r2SCAN on r2SCAN+rVV10 geometries predicts that a surface O atom (bonded to 2 Zr, and to In of the adsorbate; level with the adsorbate-free surface's top heavy atom) beside intact adsorbed InMe3 on bare, unpassivated ($\bar{1}$11) surface of the monoclinic polymorph of ZrO$_{2}$ (coverage 0.75 per nm²) has a net Bader charge of the oxygen atom in the ground state of -1.28 e and a Bader charge of O with the core hole (hole charge included) of -0.80 e.
PBEsol on rescaled r2SCAN geometries gives interstitial B diffusion in tantalum disilicide in P6$_{2}$22 (remark: not checked against measurements) a 3D migration energy barrier E$_{m}$ without zero-point correction of 2.13 eV and a ZPE-corrected 3D migration barrier (ZPE from r2SCAN) of 2.11 eV.
rev-vdW-DF2 predicts that an ordered monolayer of the phosphonic acid C11H25O3P (R-PO(OH)2 → RPO3H* + ½ H2, R = undecyl) on bare Al(111) (3.63 molecules per nm², 1 per cell) (remark: this kind of calculation missed its lab check; such tilts were far too large) has an inclination of the molecular tails to the surface normal of 49 °.
PBEsol on r2SCAN geometries predicts that Al diffusing by the vacancy mechanism in tantalum(III) nitride in P$\bar{6}$2m (on Ta's site, paired with a vacancy of Ta, rich limits set by the pure elements or spontaneous vacancies, ignoring other compounds) (remark: the same calculation in r2SCAN missed its lab check; may not be converged with the cell's size; diffusion in real samples may be far faster) has an activation energy of diffusion with equilibrium vacancies, Ta-rich of 7.13 eV and an activation energy of diffusion with equilibrium vacancies, N-rich of 4.45 eV.
HSE06-D3(BJ)//r2SCAN+rVV10 gives the reaction N-H* + Ti(OiPr)4 → N-Ti(OiPr)3* + iPrOH (first ligand exchange) on (NH$_{2}$ + H)/AlN(10$\bar{1}$0) at a coverage of one NH$_{2}$ on each surface Al and one H on each surface N (0.93 nm² cell) (remark: r2SCAN+rVV10 missed its lab check on barriers) an overall barrier height including desorption, max(E$_{j}$ − E$_{i}$) over all states i and later states j of 1.07 eV.
r2SCAN+rVV10 gives a Sb atom (in a molecule with no bond to the surface; bonded to 3 O) of intact adsorbed Sb(OEt)3 on α-cristobalite SiO2(101) with 4.9 single silanols per nm² (coverage 0.61 per nm²) a shortest Sb–O bond length of 1.95 Å, a max. Sb-O bond distance of 1.99 Å and a z coordinate relative to the highest non-hydrogen atom of the slab without adsorbate of 1.1 Å.
PBEsol on HSE06 geometries predicts that a defect pair of a W-for-Hf substitution and an O monovacancy in baddeleyite-type hafnium(IV) oxide (charge +2, spin 1, on the O site with 3 Hf at a mean 2.08 Å, about C1 symmetry, nucleus: W with 6 O at 1.93 to 2.23 Å, part of the defect and with the most spin) (remark: transition-metal guests' couplings missed their lab check; the orbital term is left out, and may be large; the isotropic part lacks core polarization) has a dipolar hyperfine constant T(¹⁸³W) (A∥ = A$_{iso}$ + 2T) of 14.1 MHz.
RPBE predicts that Cr at the Σ5 (210)[001] symmetric tilt grain boundary in fcc Cu (one solute atom per 0.86 nm²) (remark: the same calculation in r2SCAN missed its lab check) has a segregation energy at the most stable site, relative to a substitutional site in bulk Cu (negative = favorable segregation) of -0.22 eV.